When the bond-cleaving attack of H3PO4 on the Si–O bond of the Si cluster model SiH(SiH3)2-OH in water (3 further explicit waters, etchant at 1 mol/L, direct path with no adduct) is calculated with r²SCAN-D4/SMD//B3LYP-D4 (remark: this method missed its lab check), the Gibbs energy of the reactant complex relative to the separated reactants (25 °C) is 23.4 kJ/mol, the Gibbs energy of the transition state relative to the separated reactants (Si-O forms, Si-O breaks and 3 H transfers, 25 °C) is 57.2 kJ/mol and the Gibbs energy of the product complex relative to the separated reactants (25 °C) is 8.0 kJ/mol.
We ran ωB97M-V/SMD//B3LYP-D4 on the hydrolytic cleavage of the Ge-Ge bond of GeH(GeH3)2-GeH3 in liquid water (cluster model for Ge) (3 further explicit waters, in pure water, direct path with no adduct) (remark: this method missed its lab check) and found that its Gibbs energy of the reactant complex relative to the separated reactants (25 °C) is 17.6 kJ/mol, its Gibbs energy of the first intermediate relative to the separated reactants (with the bond broken and a new group on the center, 25 °C) is 166.5 kJ/mol, its Gibbs energy of the second intermediate relative to the separated reactants (with the bond broken and a new group on the center, 25 °C) is 159.3 kJ/mol and its Gibbs energy of the product complex relative to the separated reactants (25 °C) is 41.2 kJ/mol.
When the aqueous-phase peroxyacetic acid oxidation of the Ge-H bond in a GeH(SiH3)2-H cluster representing SiGe (3 further explicit waters, etchant at 1 mol/L, one-step oxidation) is calculated with LC-ωPBE-D3(BJ)/SMD//B3LYP-D4 (remark: this method missed its lab check), the Gibbs energy of the reactant complex relative to the separated reactants (25 °C) is 22.1 kJ/mol, the Gibbs energy of the transition state relative to the separated reactants (Ge-O forms, H-O forms, Ge-H breaks, O-O breaks and 2 H transfers, 25 °C) is 151.5 kJ/mol and the Gibbs energy of the product complex relative to the separated reactants (25 °C) is -335.0 kJ/mol.
When the aqueous cleavage of the B-O bond of [B(OH)2(OOH)-OH]⁻ by H2O2 (keeping its O-O bond) (3 further explicit waters, etchant at 1 mol/L, dissociative path) is calculated with r²SCAN-D4/SMD//B3LYP-D4 (remark: this method missed its lab check), the Gibbs energy of the reactant complex relative to the separated reactants (25 °C) is -2.3 kJ/mol, the Gibbs energy of the first transition state relative to the separated reactants (B-O breaks and H transfer, 25 °C) is 45.3 kJ/mol, the Gibbs energy of the intermediate relative to the separated reactants (with the bond broken and nothing in its place, 25 °C) is 15.2 kJ/mol, the Gibbs energy of the second transition state relative to the separated reactants (B-O forms, 25 °C) is 39.0 kJ/mol and the Gibbs energy of the product complex relative to the separated reactants (25 °C) is -6.1 kJ/mol.
We ran PBE0-D3(BJ)/SMD//B3LYP-D4 on the aqueous cleavage of the Si-H bond of SiH(SiH3)2-H (a cluster model of silicon) by HF with acetic acid (3 further explicit waters, etchant at 1 mol/L, its parts already together, associative path) (remark: this method missed its lab check) and found that its Gibbs energy of the reactant complex relative to the separated reactants (25 °C) is 30.6 kJ/mol, its Gibbs energy of the intermediate relative to the separated reactants (adduct, 25 °C) is 84.9 kJ/mol and its Gibbs energy of the product complex relative to the separated reactants (25 °C) is -14.8 kJ/mol.
We ran LC-ωPBE-D3(BJ)/SMD//B3LYP-D4 on the aqueous cleavage of the Si-O bond of Si(OH)2F-OSi(OH)3 (a cluster model of SiO2) by OH⁻ (4 further explicit waters, etchant at 1 mol/L, associative path) (remark: this method missed its lab check) and found that its Gibbs energy of the reactant complex relative to the separated reactants (25 °C) is -32.2 kJ/mol, its Gibbs energy of the first transition state relative to the separated reactants (Si-O forms and H transfer, 25 °C) is -9.7 kJ/mol, its Gibbs energy of the intermediate relative to the separated reactants (adduct, 25 °C) is -38.2 kJ/mol, its Gibbs energy of the second transition state relative to the separated reactants (Si-O breaks, 25 °C) is 0.4 kJ/mol and its Gibbs energy of the product complex relative to the separated reactants (25 °C) is -25.9 kJ/mol.
We ran r²SCAN-D4/SMD//B3LYP-D4 on Si-O bond breaking by HF in the water-solvated Si(CH3)2(OH)-OSiH3 cluster model of a low-permittivity organosilicate (3 further explicit waters, etchant at 1 mol/L, associative path) (remark: this method missed its lab check) and found that its Gibbs energy of the reactant complex relative to the separated reactants (25 °C) is 19.2 kJ/mol, its Gibbs energy of the first transition state relative to the separated reactants (Si-F forms and 3 H transfers, 25 °C) is 73.8 kJ/mol, its Gibbs energy of the first intermediate relative to the separated reactants (adduct, 25 °C) is 71.5 kJ/mol, its Gibbs energy of the second intermediate relative to the separated reactants (adduct, 25 °C) is 71.4 kJ/mol and its Gibbs energy of the product complex relative to the separated reactants (25 °C) is 9.5 kJ/mol.
We ran ωB97M-V/C-PCM//B3LYP-D4 on the cleavage of the Al–O bond of [Al(OH)3-OSi(OH)3]⁻ (a cluster model for aluminum silicate) by OH⁻ in water (3 further explicit waters, etchant at 1 mol/L, hydrolysis) (remark: this method missed its lab check; continuum solvation is poor at so high a charge; includes the metal's uptake of water; the metal may hold too few waters; forms with a further bridge, which can be much lower, were left out) and found that its Gibbs energy of the reactant complex relative to the separated reactants (25 °C) is -3.9 kJ/mol, its Gibbs energy of the transition state relative to the separated reactants (Al-O breaks, 25 °C) is 41.4 kJ/mol and its Gibbs energy of the product complex relative to the separated reactants (25 °C) is 16.9 kJ/mol.